DFT results

Q: What does PET-OMat-S (machine-learned potential) give for Ti3Pt4Si4 (Immm)?
A: The formation energy is -0.8 eV per atom.

Q: What does PBEsol+D3 give for Rb2MgZnAu2Te4 (C222) (remark: doubtful: it includes the strain energy of another functional's geometry)?
A: The formation energy is -0.6 eV per atom.

Task: estimate the DFT-r2SCAN result for TaMo5Ir6 (Pmm2).
Answer: formation energy -0.4 eV per atom

Q: What does DFT-PBEsol give for Ce2CuPtIn (Pmc2_1)?
A: The formation energy is -0.6 eV per atom.

Task: estimate the DFT-HSE06 result for Ba2GeNAs (P2_1/m).
Answer: formation energy -0.8 eV per atom

Q: What does DFT-r2SCAN give for Sc3Ru2NiSn3 (P-62m)?
A: The formation energy is -0.6 eV per atom.

Q: What does PET-OMat-S (machine-learned potential) give for Sc3MnC3 (Cmcm)?
A: The formation energy is -0.5 eV per atom.

Q: What does AM05 give for Zr2TiNi (P4mm)?
A: The formation energy is -0.2 eV per atom.